Simulation summary

Calculations on LiAg2Al (Fm-3m, No. 225) with r²SCAN + Boltzmann transport with electron-phonon scattering (remark: this method missed its lab check) yield a phonon-limited resistivity at 295 K of 4.73 μΩ cm and an electron mean free path at 295 K, as ρλ over the phonon-limited resistivity of 18.5 nm. Calculations on C-doped Mo(111) (one substitutional dopant, site 0.7 Å below the surface) (relaxed C position: off-site) with BEEF-vdW on rescaled rev-vdW-DF2 geometries (remark: the same calculation in rev-vdW-DF2 missed its lab check on pure metals; a host atom moved far off its site; metastable, as a structure with a displaced host atom lies lower) yield a substitution energy (C taken from gaseous CH4 minus 2 H2, Mo returned to solid Mo) of 2.26 eV and a segregation energy (from the like site 5.2 Å deep, negative if this site is favored) of -1.74 eV. With r²SCAN+rVV10, we obtain for the tetragonal P42/nmc phase of ZrO2 with Y (6.25% of cation sites) and Ga (6.25% of cation sites), charge-balanced by vacancies on 3.12% of the O sublattice (zero stress, one Zr28Y2Ga2O62 special quasirandom structure (SQS)) an effective coordination number of Y of 7.8, a mean bond length of Y of 2.324 Å, an effective coordination number of Zr of 6.7, a mean bond length of Zr of 2.149 Å, an effective coordination number of Ga of 4.1 and a mean bond length of Ga of 1.894 Å. Calculations on an In atom (bonded to 5 O; 3.83 Å from the defect) at interstitial H (charge -1; as H on metal; nearest metals In at 1.8 Å, In at 2.0 Å, In at 2.5 Å, In at 3.3 Å and In at 3.7 Å) in a-In2O3 with DFT (r2SCAN) (remark: such values missed their lab check, which had only other elements; a learned potential made the glass; usually not the lowest form at this charge) yield a quadrupole coupling C_Q of ¹¹⁵In of 105 MHz and a field-gradient asymmetry η of 0.85.